Computed values

Crystal & Space group & Case & Functional & Remark & Result \\
\hline
CuFeCoGe$_{2}$ & Pmma, #51 & lithium atom occupying a copper lattice site, 12.5% Li doping & r2SCAN+rVV10 & - & electronic density of states near the Fermi level (within about 0.4 eV) 0.548 states/eV per atom \\
MnFe$_{3}$Co & I4mm, #107 & neutral iron vacancy (next to 4 Fe and 4 Mn), 25 atoms/cell & PBEsol & - & electronic density of states near the Fermi level (within about 0.4 eV) 1.078 states/eV per atom; spin polarization near the Fermi level 14.79 %; net magnetic moment of the simulation cell (spin only) 48.93 μB; highest spin moment of any atom 2.700 μB \\
L21 ScPd$_{2}$In & - & gold atom occupying a palladium lattice site, substituted fraction x = 1/16 & r2SCAN & - & electronic density of states near the Fermi level (within about 0.4 eV) 0.482 states/eV per atom \\
VW$_{7}$Mo$_{4}$Pd$_{4}$ & I4mm, #107 & - & HSE06 & doubtful: the average over energy may be far from the value at the Fermi level itself, and can even change the other way & electronic density of states near the Fermi level (within about 0.4 eV) 0.555 states/eV per atom \\
AuAgIn$_{4}$ & P4/mmm, #123 & neutral gold on the indium site, 24 atoms/cell & r2SCAN & - & electronic density of states near the Fermi level (within about 0.4 eV) 0.349 states/eV per atom \\
Nb$_{2}$W$_{2}$S$_{5}$Te$_{3}$ & Cm, #8 & bromine atom occupying a sulfur lattice site (site 2 of 5), substituted fraction x = 1/10 & r2SCAN+D3(BJ) & doubtful: the cells may differ in a second way, such as a distortion that only some of them made, so their differences needn't come from the stated change & electronic density of states near the Fermi level (within about 0.4 eV) 0.340 states/eV per atom \\
Hf$_{2}$Ta$_{3}$Nb$_{3}$C$_{8}$ & C2/m, #12 & - & HSE06 & - & electronic density of states near the Fermi level (within about 0.4 eV) 0.268 states/eV per atom \\
AgNiTe2 & R-3m & Mg substituting for Ag, 1 in 7 & SOGGA & - & electronic density of states near the Fermi level (within about 0.4 eV) 0.545 states/eV per atom \\
MnFe2Co9 & P4/mmm & Ni substituting for Fe, 25% Ni & r2SCAN-L & - & electronic density of states near the Fermi level (within about 0.4 eV) 0.944 states/eV per atom; spin polarization near the Fermi level -63.11 %; net magnetic moment of the simulation cell (spin only) 45.96 μB; highest spin moment of any atom 3.360 μB \\
NbIr$_{3}$ & Pm$\bar{3}$m, #221 & ruthenium atom occupying a niobium lattice site, substituted fraction x = 1/8 & HSE06 & - & electronic density of states near the Fermi level (within about 0.4 eV) 0.411 states/eV per atom \\
C15b Laves phase MgCu$_{4}$Sn & - & lead atom occupying a tin lattice site, substituted fraction x = 1/4 & WC & - & electronic density of states near the Fermi level (within about 0.4 eV) 0.211 states/eV per atom \\
TiCrAlC & P$\bar{6}$m2, #187 & neutral carbon vacancy, 32 atoms/cell & HSE06 & - & electronic density of states near the Fermi level (within about 0.4 eV) 0.259 states/eV per atom; spin polarization near the Fermi level -8.07 %; net magnetic moment of the simulation cell (spin only) 17.33 μB; highest spin moment of any atom 2.584 μB \\